First-principles data

* cubic Ti₆PdBi [Pm-3, No. 200]: r²SCAN magnetization M 0.0 Bohr magnetons per atom
* hexagonal YNi₂ [P6/mmm, No. 191]: r²SCAN CIELAB lightness L* 81, redness (a*) -1, yellowness (b*) 1, CIELAB chroma C* 2
* Tm5Ru2 [C2/c]: r²SCAN volume 24 Å³ per atom
* hexagonal DyRhSn [P-62m, No. 189]: r²SCAN ⟨V_Bader⟩(Dy) 16.3 Å^3, ⟨V_Bader⟩(Rh) 23.1 Å^3, ⟨V_Bader⟩(Sn) 22.9 Å^3
* tetragonal Co₂Ni [I4₁/amd, No. 141]: r²SCAN formation energy from the elements 0.0 eV/atom
* tetragonal Fe₃Pt₂ [P4/mmm, No. 123]: r²SCAN N(EF) 0.63 per eV per atom
* orthorhombic Mg₃NiIr₂ [Cmmm, No. 65]: r²SCAN N(EF) 0.37 per eV per atom
* orthorhombic CaRu₂ [Cmcm, No. 63]: r²SCAN bare plasma frequency ωpl 3.62 eV, rms band velocity at the Fermi level 2.97 ×10⁵ m/s, ρλ 12.3 ×10⁻¹⁶ Ω m², plasma frequency along the direction where it is lowest 3.25 eV, ωp,max 4.02 eV, electrical resistivity times electron mean free path (ρ·λ) for transport along the best axis 10.0 ×10⁻¹⁶ Ω m²
* FeTiO3 [Cmcm]: r²SCAN+U 3d orbital population per Fe atom (occupied states) 6.2, DOS-weighted average of E − E_VBM over occupied Fe 3d states -3.41 eV, 3d orbital population per Ti atom (occupied states) 2.0, DOS-weighted average of E − E_VBM over occupied Ti 3d states -4.63 eV, 2p orbital population per O atom (occupied states) 5.0, DOS-weighted average of E − E_VBM over occupied O 2p states -4.15 eV
* trigonal NbMo₂Te₂Se₄ [P3m1, No. 156]: r²SCAN+rVV10 theoretical density 6.79 g/cm^3
* KPbPdF6 [Imma]: r²SCAN electron effective mass along [001] 1.2 m0, electron m* (∥ a) 2.0 m0
* B33 ZrPd: r²SCAN modulus of elasticity in shear 36.6 GPa, modulus of elasticity 101 GPa, negative ratio of transverse to axial strain 0.39, theoretical density 8.63 g/cm^3, bulk modulus B 144 GPa, universal anisotropy 4.2
* tetragonal HfTiMoO₆ [P4₂nm, No. 102]: r²SCAN+U nearest-neighbour bond length d(Ti–O) 1.95 angstrom, nearest-neighbour bond length d(Mo–O) 2.01 angstrom, nearest-neighbour bond length d(Hf–O) 2.06 angstrom
* KBS3 [P21/c]: r²SCAN energy spacing of the two uppermost valence bands 0.12 eV
* orthorhombic Rb₂PdBr₂Cl₂ [Pmm2, No. 25]: r²SCAN+rVV10 average partial charge on rubidium by Bader partitioning 0.86 e, average partial charge on palladium by Bader partitioning 0.54 e, average partial charge on bromine by Bader partitioning -0.51 e, average partial charge on chlorine by Bader partitioning -0.61 e
* hexagonal CaCo₁₂O₁₉ [P6₃/mmc, No. 194]: r²SCAN+U computed minimum direct band gap 0.34 eV
* hexagonal burnt lime (CaO) [P6₃/mmc, No. 194]: r²SCAN in-plane electron effective mass m*ab 0.75 m0, electron effective mass along [001] 0.61 m0 [observed: CaO (phase not stated): electron mass 0.68 m_e (700 to 800 K, polaron, Hall mobility)]
* monoclinic Ba₂YPaO₆ [C2/m, No. 12]: r²SCAN B/G 2.28, longitudinal wave speed cL 5.37 km/s, transverse wave speed cT 2.82 km/s, Debye-averaged speed of sound 3.16 km/s, characteristic Debye temperature Θ 368 K, minimum lattice thermal conductivity κ_min 0.94 W m⁻¹ K⁻¹
* HfI3 [P63/mcm]: r²SCAN+rVV10 unsigned quadrupole coupling constant (QCC) of I 323 MHz, highest nuclear quadrupole resonance frequency of iodine 86.9 MHz
* tetragonal CoZn₄ [I4/mmm, No. 139]: r²SCAN magnetization M 0.0 Bohr magnetons per atom
* orthorhombic Fr₂AgCoF₆ [Immm, No. 71]: r²SCAN+U shifted to the HSE06 gap photon energy hν at the 1 per micron onset of direct absorption 2.89 eV, computed onset energy in excess of the band gap Eg 0.03 eV, photon energy hν at the 10 per micron onset of direct absorption 2.95 eV, optical absorption coefficient for vertical transitions at a wavelength of 589 nm 0.00 per μm, photovoltaic efficiency limit of a 0.5 μm film from direct optical transitions 5.3 %
* monoclinic Zr₂Ti₄N₃S₃ [C2/c, No. 15]: r²SCAN orbital-resolved DOS at EF for Zr 4d (eV⁻¹ per Zr atom) 0.47, orbital-resolved DOS at EF for Ti 3d (eV⁻¹ per Ti atom) 0.91, orbital-resolved DOS at EF for N 2p (eV⁻¹ per N atom) 0.059, orbital-resolved DOS at EF for S 3p (eV⁻¹ per S atom) 0.093
* Sr2Pt3AlGe4 [P-4m2]: r²SCAN nearest-neighbour bond length d(Pt–Ge) 2.51 angstrom, nearest-neighbour bond length d(Al–Ge) 2.62 angstrom, nearest-neighbour bond length d(Sr–Ge) 3.29 angstrom
* orthorhombic CsPu₂Br₅ [Immm, No. 71]: r²SCAN+rVV10 volume 34 Å³ per atom